DFT results

- La2Te5 (P21/m, monoclinic), P on the Te site (site 5 of 5), 1 in 20: r2SCAN+D3(BJ) density of states within about 0.4 eV of the Fermi level 0.208 states/eV per atom
- HgZnSe2 (P-4m2): r²SCAN lattice constant a 4.158 Å, lattice constant c 5.995 Å